Computed values

1. α-cristobalite SiO2(101) with 4.9 single silanols per nm², surface O atom (bonded to Si, and to Hf of the adsorbate; 0.3 Å below the adsorbate-free surface's top heavy atom) beside the adsorbed product of the step O-H* + Hf(OMe)4 → O-Hf(OMe)3* + MeOH, coverage 0.61 per nm²: r2SCAN+rVV10 (remark: the product may have lower forms) internuclear distance of the oxygen-silicon bond 1.60 angstrom, O–Hf(ads) bond length 1.95 angstrom